DFT results

| Compound | Space group | System | Method | Remark | Result |
|---|---|---|---|---|---|
| Mo(110) (clean surface) | - | Cl atom (bonded to 3 Mo of the surface) of the adsorbed product of the step TaCl5 → TaCl4* + Cl*, surface coverage 0.89 nm⁻² | r2SCAN on r2SCAN+rVV10 geometries | the product may have lower forms | ground-state Bader charge of Cl -0.64 e; Bader charge on core-ionised Cl, counting the hole's positive charge -0.11 e; gain in QTAIM electron population of the adsorbate due to the core hole (exaggerates the charge transfer) 0.55 |
| tetragonal Hf2Zn | I4/mmm, #139 | r2SCAN-optimized geometry | r2SCAN + SOC | - | a-axis ρ₀λ figure of merit in the constant-mean-free-path approximation 10.6 ×10⁻¹⁶ Ω m²; (ρ₀λ)_c, constant mean free path 22.9 ×10⁻¹⁶ Ω m²; ρλ (constant λ, from direction-averaged σ) 12.9 ×10⁻¹⁶ Ω m² |
| hydroxylated wurtzite ZnO(0001), with 5.6 bridging OH per nm² | - | reaction O-H* + GaMe3 → O-GaMe2* + CH4 (first ligand exchange), 1.08 nm² cell | r2SCAN+rVV10 | the polar slab has an unscreened field | Bader charge of the reacting H atom at the transition state 0.39 e; Bader charge of the reacting Ga atom at the transition state 1.51 e; Bader charge of the reacting C atom at the transition state -0.40 e |
| 3C-SiC | F-43m, #216 | titanium incorporated on the silicon sublattice, uncharged defects, concentration 1×10^20 cm^-3 | r2SCAN + T-matrix and Boltzmann transport | this method missed its lab check | mean defect-induced phonon scattering rate at 2 THz 0.17 ns⁻¹; mean defect-induced phonon scattering rate at 3 THz 0.96 ns⁻¹; mean defect-induced phonon scattering rate at 4 THz 4.0 ns⁻¹; mean defect-induced phonon scattering rate at 6 THz 79 ns⁻¹; mean defect-induced phonon scattering rate at 8 THz 140 ns⁻¹; mean defect-induced phonon scattering rate at 12 THz 50 ns⁻¹ |
| In-Ga-Zn oxide (amorphous, 3:1:2 metal atomic ratio) | - | O atom (neighbours Ga at 1.88 Å (which has 5 O), In at 2.15 Å (6 O), In at 2.18 Å (5 O); 3.52 Å from the defect) at interstitial H (charge -1; as H on metal; nearest metals Zn at 1.8 Å, In at 1.9 Å, Zn at 2.5 Å, In at 2.7 Å and Ga at 3.3 Å) | LAK on r2SCAN geometries | such values missed their lab check; a learned potential made the glass; usually not the lowest form at this charge; includes a lasting rearrangement of the glass | ¹⁷O quadrupolar coupling constant C_Q 4.17 MHz; η (EFG) 0.77 |
| In-Ga-Zn oxide (amorphous, 5:1:3 metal atomic ratio) | - | In atom (bonded to 5 O; 3.90 Å from the defect) at an O vacancy (charge +2; the missing O was bonded to 2 In and 1 Zn; nearest metals Zn at 2.2 Å, In at 2.3 Å, In at 2.7 Å, Zn at 3.2 Å and In at 3.3 Å) | HSE06 on r2SCAN geometries | such values missed their lab check, which had only other elements; a learned potential made the glass | ¹¹⁵In NQCC (C_Q) -178 MHz |
| gas-phase dissociation Mo(CO)3(CNMe) → Mo(CO)3 + CNMe | - | CNMe: methyl isocyanide | B2GP-PLYP-D3(BJ)//ωB97X-D3(BJ) | not checked against measurements | BDE(0 K) 1.89 eV |
| 3-hexyne adsorbed on bare W(110) | - | intact molecule, surface coverage 0.88 nm^-2 | rev-vdW-DF2 | the same calculation in r2SCAN+rVV10 missed its lab check | E_slab+ads − E_slab − E_ads,free -4.52 eV |
| α-GeTe | R3m | Ni on Ge's site, in the growth that favours it most, with chemical potentials relative to the elements of -0.57 eV for Ni and 0 eV for Ge | r2SCAN+rVV10 with HSE06 band edges | not checked against measurements | formation energy in the 0 charge state with the Fermi level at the valence band maximum 1.09 eV; formation energy in the -2 charge state with the Fermi level at the valence band maximum 1.49 eV; ΔHf (EF = E_VBM + Eg/2) 0.77 eV |
| gaseous Co(acac)2 | - | name: bis(acetylacetonato)cobalt | ωB97M-V without VV10//ωB97X-D3(BJ) | - | dipole moment μ 0.02 D |
| wurtzite AlN with Mg on 8.33% of the cation sites and Si on 8.33% of the cation sites | - | (0001) film at +3% biaxial strain, one quasi-random Al40Mg4Si4N48 cell, single domain | DFT-r2SCAN | not checked against measurements | elastic stiffness C11 333 GPa; elastic stiffness C12 91 GPa; elastic stiffness C13 102 GPa; elastic stiffness C33 276 GPa; elastic stiffness C44 127 GPa |
| amorphous indium gallium oxide with an atomic In:Ga ratio of 1:1 | - | O atom (bonded to 1 In and 2 Ga at 1.88 to 2.18 Å), melt-quench model no. 2, without defects | HSE06 on r2SCAN geometries | such values missed their lab check; a learned potential made the glass | ¹⁷O quadrupolar coupling constant C_Q 4.77 MHz |
| pre-reaction complex of the gas-phase silylation CuCl + Si2Cl6 → Cu(SiCl3) + SiCl4 | - | calculated as a singlet | PW6B95-D3(BJ)//ωB97X-D3(BJ) | not checked against measurements | enthalpy relative to the separated reactants at 298 K -82.2 kJ mol⁻¹ |
| interstitial O in amorphous InGaZnO4 (cooled at 270 K/ps) | - | at a site where it rests at charge 0 as a peroxide ion, with O bonded to In at 2.18 Å, In at 2.21 Å, and O bonded to In at 2.11 Å | DFT-r2SCAN | a learned potential made the glass; not checked against measurements, and a related check on crystals missed; a single hole may be bound too weakly; one site in one model | (0/-1) thermodynamic transition level below the conduction band edge 0.45 eV; (-1/-2) thermodynamic transition level below the conduction band edge 1.08 eV; (0/-1) thermodynamic transition level above the valence band edge 1.07 eV; (-1/-2) thermodynamic transition level above the valence band edge 0.44 eV |
| isolated neutral Ca–Fe atom pair | - | putative electronic ground state | scalar-relativistic r2SCAN | - | E(HOMO) at a distance of 1.8 Å -2.92 eV; E(HOMO) at a distance of 2 Å -2.47 eV; E(HOMO) at a distance of 2.2 Å -3.22 eV |
| In-Ga-Zn oxide (amorphous, 1:2:1 metal atomic ratio) | - | O atom (bonded to 3 Ga; 3.93 Å from the defect) at interstitial H (charge +1; as a hydroxyl; nearest metals In at 2.5 Å, Ga at 2.5 Å, In at 2.6 Å, Ga at 3.0 Å and Ga at 3.0 Å) | LAK on r2SCAN geometries | such values missed their lab check; a learned potential made the glass; includes a lasting rearrangement of the glass | ¹⁷O quadrupolar coupling constant C_Q 5.62 MHz |
| gaseous AlH3(PMe3)⁺ | - | doublet, in loosely held pieces, cation of: trihydrido(trimethylphosphine)aluminium | ωB97X-D3(BJ) | - | zero-point energy 3.691 eV |
| SiH2Cl(ads) → SiHCl(ads) + H(ads) on the Ni(111) surface | - | - | RPBE//rev-vdW-DF2 | not checked against measurements | reaction energy E_rxn, non-interacting separate adsorbates 0.00 eV |
| the gas-phase reaction AlH2Cl → AlCl + H2 | - | - | PBE0-D3(BJ) | not checked against measurements | enthalpy change for the reaction at 298 K 71.0 kJ mol⁻¹; ΔrS(298 K, 1 bar) 105 J/(mol K) |
| H-terminated diamond(111) (one H per surface C atom) | - | band of the C-H stretch of CH bonded to three C (4 modes per cell) at the reacting site after the step C-H* + MoO2Cl2 → C-MoO2Cl* + HCl, in-plane cell area of 0.9 nm² | rev-vdW-DF2 | the product may have lower forms | average length of the stretching bonds 1.108 angstrom |
| free-OH-terminated a-SiO2 with 0.7 HCl/nm² adsorbed (rearranged structure) | - | surface area of 1.45 nm² per cell | HSE06//r2SCAN+rVV10 | a rebuilt layer, which a real surface needn't reach; one patch of a glass that a learned potential made | vacuum potential energy step change from the unmodified surface, relative to the deep-slab potential 0.24 eV |
| the reaction N2* → 2 N* on Rh(111) precovered with 9.9 O per nm² | - | 1.01 nm² cell | harmonic transition-state theory on rev-vdW-DF2 | this method missed its lab check on clean surfaces' barriers; the barrier may be too high, as the path starts above the reactants' lowest state; the layer rearranges into a higher form than its reference, and a lower one may exist; the search may have missed a lower arrangement of the layer | log10 of the forward rate coefficient in s⁻¹ at 200 °C -30.3; log10 of the forward rate coefficient in s⁻¹ at 300 °C -23.4; log10 of the forward rate coefficient in s⁻¹ at 400 °C -18.6; log10 of the reactive sticking coefficient at 300 °C, neglecting site blocking by the layer -35.5 |
| freestanding (100)-oriented monoclinic Hf0.5Zr0.5O2 (P21/c) thin film with a thickness of 6 cation layers | - | alternating Hf and Zr planes, 1 O per surface per 27 Å² cell replaced by 2 Cl each | one-shot HSE06 on r2SCAN+rVV10 orbitals and geometries | this method missed its lab check; the k-mesh can miss a band edge | IE from the bulk valence band edge (two-face mean) 9.74 eV |
| first transition state in the aqueous cleavage of the Ge-Ge bond of GeH2F-GeH3 (a cluster model of germanium) by HF | - | 3 further explicit waters, etchant at 1 mol/L, associative path; at this point: Ge-F forms and 2 H transfers | ωB97M-V/SMD//B3LYP-D4 | - | Ge-Ge WBO (bond to leaving group) 0.97; IAO-derived charge of the germanium center 0.74 e; IAO charge on the leaving Ge 0.25 e; Wiberg index for the partially formed Ge-F bond 0.31 |
| β-Si3N4 | P63/m | C on Si's site next to O on N's site, charge 0, spin 1/2, on the N site with 3 Si at a mean 1.73 Å, about Cs symmetry, nucleus: Si with 4 N at 1.73 to 1.78 Å, 2.9 Å from the atom with the most spin, mean of 2 alike | DFT-HSE06 | the isotropic part lacks core polarization | eigenvalue of A(²⁹Si) closest to zero -39.9 MHz; median-magnitude eigenvalue of A(²⁹Si) -40.9 MHz; largest-magnitude principal component of A(²⁹Si) -49.7 MHz |
| reaction Ti(CH3CH(CH3)O)3(CH3C(CH3)O)* → Ti(CH3CH(CH3)O)3* + CH3C(CH3)O* on Si-terminated C54-TiSi2(111) | - | - | RPBE//rev-vdW-DF2 | this method puts whole depositions too far uphill | reaction energy E_rxn, non-interacting separate adsorbates -0.49 eV |
| amorphous TiO2 with 4.1×10¹⁴ OH/cm² | - | tetrakis(dimethylamido)hafnium adsorbed on a full inhibitor layer of trimethoxy(propyl)silane (bound by Si(nPr)(OMe)3 + H* → SiC5H13O2* + CH4O; 2.0 per nm²), less one molecule per cell,, supercell area 1.46 nm², p_gas = 10 Pa | transition-state theory on rev-vdW-DF2//r2SCAN+rVV10 | not checked against measurements; one patch of a glass that a learned potential made; with estimated vibrations | log10 θeq of the intact molecule at 250 °C, neglecting reactions -7.8 |
| CH2CHCHCHO + O → CH2CHCHCO + OH reaction with all species adsorbed on Ru(0001) | - | - | RPBE//rev-vdW-DF2 | not checked against measurements | reaction energy E_rxn, non-interacting separate adsorbates 0.36 eV |
| zircon-type HfSiO4 | - | nitrogen incorporated on the oxygen sublattice neighboring an oxygen vacancy, charge +1, atom: O with 2 Si at 1.65 to 1.83 Å and 1 Hf at 2.25 Å, 3.0 Å from the defect | PBEsol ΔSCF on r2SCAN geometries | such values missed their lab check | O 1s BE shift vs. pristine crystal 1.06 eV |
| aqueous oxidation of the Si-Si bond of SiH2(OH)-Si(GeH3)3 (a cluster model of SiGe) by HO2⁻ | - | stepwise oxidative pathway, 1 M etchant, 3 added explicit waters | r2SCAN-D4/SMD//B3LYP-D4 | this method missed its lab check | ΔGRC relative to isolated reactants (T = 25 °C) -15.3 kJ mol⁻¹; ΔG of TS1 for Si-O bond formation at 25 °C with respect to the separate reactants 17.9 kJ mol⁻¹; Gibbs free energy of the intermediate (adduct) relative to the separated reactants at 25 °C -3.5 kJ mol⁻¹; ΔG‡ of TS2 for Si–O formation with Si–Si cleavage, O–O cleavage and H transfer at 25 °C, measured from the separated reactants -18.8 kJ mol⁻¹; Gibbs energy ΔG of the post-reactive complex relative to the reactants at infinite separation (25 °C) -506.2 kJ mol⁻¹ |
| cubic Si | Fd-3m, #227 | Ga on Si's site at the 90° Shockley partial, Burgers vector 1/6⟨112⟩, line along ⟨110⟩, glide plane (111), core structure: glide set, with the single-period reconstruction, one defect per 15.4 Å of line | DFT-r2SCAN | - | nearest-neighbor distance of Ga at the dislocation core, charge state -1 2.4 angstrom; net atomic charge of Ga at the dislocation core from Löwdin population analysis, charge state -1 -0.24 e; core-centre distance of the minimum-energy site, charge -1 3.5 angstrom; percentage excess in Voronoi volume, in the pristine core, at its preferred site in charge state -1 6.3 % |
| polar orthorhombic (Pca21) ZrO2 with Ga on 3.12% of the cation sites and F on 1.56% of the anion sites | - | stress-free, one quasi-random Zr31GaO63F cell, uniform polarization reversal with oxygen crossing the cation planes, through Pbcm | DFT (LDA) | not checked against measurements | ferroelectric switching barrier 123.4 meV per formula unit; energy of the switched state referenced to the as-built state, dopants staying on the same sites 0.1 meV per formula unit; ferroelectric polarization Ps along c, half of the total reversal 2P_s 67.6 μC/cm2 |